- amorphous ternary oxide containing gallium and zinc in a mole ratio of 1 to 5, Zn atom (bonded to 4 O; 2.80 Å from the defect) at interstitial H (charge -1; as a hydroxyl; nearest metals Ga at 2.4 Å, Zn at 2.4 Å, Zn at 2.8 Å, Zn at 3.0 Å and Zn at 3.1 Å): r2SCAN meta-GGA (remark: not checked against measurements; a learned potential made the glass; metals trap two of the electrons, and in HSE06 such forms are almost never as stable as charge +1; includes a lasting rearrangement of the glass; without the cell's charged background, about 0.2 eV higher per unit of positive charge; with the core hole its sign may differ) initial-state contribution to the Zn 1s binding energy shift from the average over Zn atoms in the defect-free film -0.14 eV, ΔEB(Zn 1s, initial state) with respect to the same site in the defect-free cell 0.21 eV
- InMe3 adsorbed on β-Si3N4(0001) with 6.0 Si-H and 6.0 NH per nm², coverage 0.67 per nm², intact: RPBE-D3//r²SCAN+rVV10 (remark: not checked against measurements) adsorbate binding energy Eb (more negative = stronger binding) -0.72 eV
- one Cl atom on free-standing graphene with a single C vacancy whose 3 rim atoms are replaced by N: r²SCAN+rVV10 (remark: r2SCAN+rVV10 missed the one such barrier measured; bonds of the sheet break open) relative energy ΔE at the permeation TS (vs. free atom) 4.32 eV, saddle-point energy for passage through the sheet, referenced to ½ Cl2 5.60 eV, saddle-point energy for passage through the sheet, relative to the pristine-sheet adatom 5.20 eV
- third intermediate in the aqueous cleavage of the Si-O bond of Si(NH2)3-OSiH3 (a cluster model of silicon oxynitride) by H3PO4 with H3O⁺, 3 further explicit waters, etchant at 1 mol/L, its parts already together, associative path; at this point: adduct: B3LYP-D4/C-PCM length of the Si–O bond to the leaving group 1.714 Å
- 3C-silicon carbide [F-43m], Al_Si-V_C complex, lowest-energy structure taken separately for each charge: r2SCAN meta-GGA (remark: not checked against measurements) minimum principal component of the elastic dipole tensor, charge state +1, Fermi level at the valence band maximum (positive for expansion) 0.5 eV, second-largest principal value of the elastic dipole tensor Pij at q = +1 with the Fermi level at the valence band edge (positive sign for expansion) 3.5 eV, largest eigenvalue of the defect force-dipole tensor at charge +1, with the Fermi level at the valence band edge (positive when the defect expands the lattice) 3.5 eV
- unsupported 6-cation-layer (010) slab cleaved from ferroelectric o-ZrO2 (Pca21), polarization along c, 2×1 supercell of 54 Å², unpassivated, 1 La on Zr sites plus 1 H_i, dopants at the surface cation layer: r²SCAN on r²SCAN+rVV10 geometries (remark: the same calculation in r2SCAN+rVV10 missed its lab check; the doped film is only metastable with the dopants in the middle) segregation energy relative to the film center (negative if favorable) -1.630 eV per La
- CH3C(CH3)NCHCH(ads) → CH3C(CH3)N(ads) + C2H2(ads) on Ni2Al3(10-11) with Al termination: optB88-vdW//rev-vdW-DF2 (remark: not checked against measurements) ΔE of reaction with adsorbates at infinite separation -1.03 eV
- gaseous Cu(hfac)2, name: bis(hexafluoroacetylacetonato)copper: ωB97X-D3(BJ) center-to-ligand Cu-O separation 1.924 Å, θ_min(O–Cu–O) 88 deg, largest O–Cu–O bond angle 180 deg
- zinc-blende gallium arsenide [F-43m], W_i, zero net charge: r²SCAN + T-matrix (remark: not checked against measurements) first (lowest) phonon-scattering resonance frequency, from phase shifts, whether sharp or broad 1.8 THz
- SiCl2OCH(CH3)2* → SiClOCH(CH3)2* + Cl* on the Si/Ti-terminated C54-TiSi2(131) surface (lattice parameters a < b < c): RPBE//rev-vdW-DF2 (remark: not checked against measurements) ΔE of reaction with adsorbates at infinite separation -0.96 eV
- CH3CH2I* → C2H5* + I* on Mo(110) already carrying 3.6 × 10¹⁴ PF3/cm², supercell area of 1.12 nm²: harmonic transition-state theory on r²SCAN+rVV10//rev-vdW-DF2 (remark: the same calculation in rev-vdW-DF2 missed its lab check on clean surfaces' barriers; further bonds break past the saddle) log₁₀ of the forward rate constant kf (s⁻¹) at 200 °C 12.1, log₁₀ of the forward rate constant kf (s⁻¹) at 300 °C 12.2, log₁₀ of the forward rate constant kf (s⁻¹) at 400 °C 12.2, log10 of the backward rate constant in site⁻¹ s⁻¹ at 300 °C and unit coverages -6.6
- c-silicon, Sn_Si-Ni_i complex, charge +1, spin 1/2, about Cs symmetry, nucleus: Si with 4 Si at 2.34 to 2.36 Å, 4.57 Å from the atom with the most spin, mean of 2 alike: PBEsol on HSE06 geometries (remark: sensitive to the k-mesh) Voronoi spin population of the atom 0.016 electrons
- Ti [P63/mmc], free-standing 1.11 nm thick (10-11) film, 10 atomic layers, both faces Ti-terminated and cut 0.37 Å above the next layer, 300 K, current along [11-2-3]: PBEsol on rescaled r²SCAN geometries (remark: not checked against measurements; functionals differ widely on its moments) ballistic conductance normalised to width 4.25 G₀/nm, ballistic conductance per unit cross-sectional area 0.299 ×10¹⁵ S/m², conductance per unit cross section relative to bulk in the ballistic limit 0.419, conductivity relative to bulk at the same constant relaxation time 0.140, percentage of ballistic conductance from the spin channel that dominates transport 50 %
- tetragonal germanium dioxide, F_O-N_O complex, charge +1, spin 1/2, about C2v symmetry, nucleus: O with 3 Ge at 1.88 to 1.92 Å, 2.7 Å from the atom with the most spin, mean of 4 alike: HSE06 hybrid DFT ¹⁷O A-tensor eigenvalue of smallest magnitude 0.73 MHz, ¹⁷O A-tensor eigenvalue of intermediate magnitude 1.06 MHz, ¹⁷O HFC principal value Aii (greatest in magnitude) -6.15 MHz, core-polarization contribution to the ¹⁷O isotropic hyperfine coupling constant 1.50 MHz
- SiO2 (amorphous, 1.4 free OH/nm²), one impact of a neutral 35 eV Ar atom, impacting along the normal, with in-plane distances of 0.34 Å from O (0.6 Å below the surface top) and 1.46 Å from Si (1.2 Å below the surface top), at 0 K: r²SCAN molecular dynamics (remark: the total energy wasn't well conserved; one trajectory, not a mean; a learned potential made the glass) final kinetic energy Ek of the atoms left behind after a 347 fs simulation 10.18 eV, end-of-run PE gain (after 347 fs) 11.96 eV, dissipated energy E_diss from damping that mimics the surrounding solid (end of run, 347 fs) 13.74 eV
- germanium (100) surface (2×1) whose dimers each carry one hydrogen atom and one OH group, with all the groups on the same side of the row, surface O atom (bonded to 2 H; donating an H bond to Cl, donating an H bond to O; 0.4 Å below the adsorbate-free surface's top heavy atom) beside reacted HCl (split into Cl (on Ge) and H2O (with OH from the slab, with no bond to the surface)), adsorbate coverage of 0.78 per nm²: r²SCAN on r²SCAN+rVV10 geometries (remark: other products may be lower) Bader atomic charge q(O) in the electronic ground state -1.32 e, final-state Bader charge of O, including the core-hole charge -1.03 e
- oxygen interstitial defect in a-Ga-Zn-O, Ga/Zn = 5/1, site hosting a peroxide anion at net defect charge 0, cation–O distances 1.98 Å (Ga) and 2.02 Å (Zn) for one atom, 1.89 Å (Ga) and 2.06 Å (Zn) for the other: r2SCAN meta-GGA (remark: a learned potential made the glass; not checked against measurements, and a related check on crystals missed; the RPA puts such levels lower in energy; one site in one model; includes a lasting rearrangement of the glass) (2-/0) charge transition level below the CBM 1.37 eV
- first transition state in the aqueous cleavage of the Si-N bond of Si(CH3)(OH)2-NHSiH3 (a cluster model of SiCN) by HF with HCl, 3 further explicit waters, etchant at 1 mol/L, its parts already together, associative path; at this point: Si-F forms and H transfer: ωB97M-V/SMD//B3LYP-D4 Si(central)–N(leaving) Wiberg index 0.47, q_IAO(central Si) 1.78 e, IAO charge on the leaving N -0.94 e, Wiberg bond index of the forming Si–F bond 0.18
- 2H-molybdenum disulfide [P6_3/mmc], Nb_Mo-O_S complex, 2H polytype, experimental lattice constants, charge state -1: r2SCAN meta-GGA (remark: such values missed their lab check, which had only other elements) initial-state S 2p core-level binding-energy shift relative to the perfect crystal, averaged over 2 atoms 4.0 Å from the defect center -0.39 eV, initial-state Mo 3d core-level binding-energy shift relative to the perfect crystal, averaged over 2 atoms 4.1 Å from the defect center -0.48 eV
- monoclinic (P21/c) ZrO2 with Al on 6.25% of the cation sites and compensating vacancies on 1.56% of the O sites, with the dopants filling adjacent cation planes in turn, normal to the polar phase's b axis, stress-free, Zr30Al2O63 cell: r2SCAN meta-GGA (remark: not checked against measurements) relative energy (polar Pca2_1 phase = 0) -46.0 meV per formula unit
- gaseous Sc(allyl)3, name: tris(allyl)scandium: r²SCAN-D4//ωB97X-D3(BJ) (remark: not checked against measurements) first vertical ionization energy 7.10 eV, adiabatic ionization potential 7.00 eV, adiabatic electron affinity Eea 0.57 eV, vertical detachment energy of the anion 0.71 eV
- bilayer of GaSe-type Ga2SeTe (Te-Ga-Ga-Se from the bottom) on ZrSe2 in AbC BaaB stacking, bottom-up stacking notation, uppercase anions, strained into a commensurate 1×1 cell: rev-vdW-DF2 (remark: not checked against measurements; rough, as the gap is nearly or fully closed; sensitive to the choice of valence shells) energy relative to AbC AccA stacking 23.61 meV per unit cell, vertical separation between the closest atomic planes of neighboring layers 3.309 Å
- formation of GeF(GeH3)(OGeH3)2 and GeH4 from HF and Ge(GeH3)2(OGeH3)2 in aqueous solution, pure water as a continuum only, non-dissociated solutes at 1 mol/L: PBE0-D3(BJ)/SMD//B3LYP-D4 (remark: checked against only a few measurements; the continuum hydrates HF too weakly) reaction free energy at 25 °C -42.8 kJ/mol
- SiO2 on the polar faces of 4H-SiC (model 4), regular C-C bond with added F (charge -1; 0.2 Å into the 4H-SiC from the interface at the Si face (0001) of 4H-SiC; nearest its centre are H at 0.7 Å, C at 0.9 Å and C at 1.7 Å) in a stack: PBEsol on HSE06 geometries (remark: atoms' shifts narrowly missed their lab check; one small model of the interface; the passivant doesn't stay bonded at the defect) defect-induced initial-state ΔEB(Si 2p) for one atom at a distance of 3.0 Å from the defect center -0.24 eV, defect-induced initial-state O 1s binding-energy shift for one atom 3.2 Å from the defect center (lower-valued of 2 site types at that distance) -1.50 eV, defect-induced initial-state O 1s binding-energy shift for one atom 3.2 Å from the defect center (higher-valued of 2 site types at that distance) -0.31 eV, defect-induced initial-state ΔEB(Si 2p) for one atom at a distance of 3.4 Å from the defect center -0.32 eV, defect-induced initial-state Si 2p binding-energy shift for one atom 3.5 Å from the defect center (lower-valued of 2 site types at that distance) -0.96 eV, defect-induced initial-state Si 2p binding-energy shift for one atom 3.5 Å from the defect center (higher-valued of 2 site types at that distance) -0.23 eV